{"compound": "GeSSe", "space_group": "P3m1", "method": "PBE+D3(BJ)", "mass density [g cm⁻³]": 4.892, "nearest-neighbor distance averaged over all atoms [Å]": 2.480, "lattice constant a [Å]": 3.507, "unit cell dimension c [Å]": 5.854, "Ge-site bond length averaged over the 6 nearest neighbours [Å]": 2.495, "measured": "GeSSe (β): density = 3.6 g/cm³ (after shock compression)"}